* CHCC* dissociation into CH* and C2* on the Al-terminated θ-CuAl2(001) surface: rev-vdW-DF2 (remark: not checked against measurements; the surface itself rearranges) reaction energy (each species adsorbed separately) -0.11 eV
* loss of one H atom from adsorbed CH3NH2 to the Mo(321) surface, leaving CH3NH* and H*: rev-vdW-DF2 N-H distance in the transition state (breaking bond) 1.37 Å, magnitude of the transition state's imaginary frequency (rigid slab) 1230 cm-1, net Bader charge on the adsorbate in the transition state -0.28 e, zero-point correction to the forward barrier -0.18 eV
* Si(SiH3)(SnH3)(OH)-H + CH3CO3H reaction in water (Si-H bond oxidation, SiGeSn cluster model), multistep oxidation in 1 M etchant with 3 extra explicit solvent waters: ωB97M-V/SMD//B3LYP-D4 (remark: this method missed its lab check) Gibbs energy of the reactant complex relative to the separated reactants (25 °C) 15.3 kJ/mol, Gibbs energy of the first transition state relative to the separated reactants (Si-O forms and 2 H transfers, 25 °C) 65.6 kJ/mol, Gibbs energy of the intermediate relative to the separated reactants (adduct, 25 °C) 63.3 kJ/mol, Gibbs energy of the second transition state relative to the separated reactants (H-O forms, Si-H breaks, O-O breaks and H transfer, 25 °C) 115.4 kJ/mol, Gibbs energy of the product complex relative to the separated reactants (25 °C) -420.7 kJ/mol
* amorphous SiO2 on amorphous InGaZnO4 (model 2), O atom (bonded to 1 W at 1.74 Å and 1 Ga at 2.01 Å with an angle of 140°; bonded to the added W; 6.1 Å into the amorphous InGaZnO4 from the interface) at W on Ga's site with added H (charge +4; 5.9 Å into the amorphous InGaZnO4 from the interface) in a stack: PBEsol ΔSCF on HSE06 geometries (remark: atoms' shifts narrowly missed their lab check; one small model of the interface; includes a wider rearrangement of the stack) core-level O 1s binding-energy shift (relative to the mean line inside the amorphous InGaZnO4 without the defect) 1.12 eV, initial-state part of the O 1s shift (relative to the mean line inside the amorphous InGaZnO4 without the defect) 1.19 eV, final-state (screening) part of the O 1s shift (relative to the mean line inside the amorphous InGaZnO4 without the defect) -0.07 eV